First-principles data

WSSe in Cm, no. 8, sheet, layer count 2
functional: PBE+D3(BJ)
mean distance to the nearest neighbour: 2.451 Å
height between the outermost atoms: 9.619 Å
mean spacing of the layers: 6.221 Å

LiMg7 in P-6m2, (11-20) surface, 7.9 Å film
functional: DFT (PBEsol)
mean distance to the nearest neighbour: 3.077 Å
distance between the film's outermost nuclei: 6.579 Å
shortest distance between two atoms: 2.989 Å

γ-CuTi-type ZrAg(001) surface, 6.5 Å thick film
functional: DFT (PBEsol)
mean distance to the nearest neighbour: 2.856 Å
distance between the film's outermost nuclei: 4.532 Å
shortest distance between two atoms: 2.823 Å

TiSi, (110) film, ~7 Å thick, outermost Si replaced by Ge
functional: DFT (PBE)
mean distance to the nearest neighbour: 2.519 Å
height between the outermost atoms: 6.144 Å
distance from a replaced site to the nearest atom of the rest of the film: 2.620 Å

rhombohedral BiI$_3$, sheet, number of layers: 1
functional: PBE+D3(BJ)
mean distance to the nearest neighbour: 3.098 Å
height between the outermost atoms: 3.648 Å
lattice constant a: 7.541 Å

Li9Al4 in P-1, (110) surface, 13.0 Å film
functional: DFT (PBE)
mean distance to the nearest neighbour: 2.700 Å
distance between the film's outermost nuclei: 12.84 Å
shortest distance between two atoms: 2.626 Å

InBP$_2$(11$\bar{2}$0) surface in P3m1, no. 156, 3.7 Å thick film
functional: DFT (PBE)
mean distance to the nearest neighbour: 2.041 Å
distance between the film's outermost nuclei: 2.651 Å
shortest distance between two atoms: 1.881 Å

Cs$_4$PF(100) surface in Pmn2$_1$, no. 31, 11.4 Å thick film
functional: DFT (PBEsol)
mean distance to the nearest neighbour: 2.933 Å
distance between the film's outermost nuclei: 9.099 Å
shortest distance between two atoms: 2.695 Å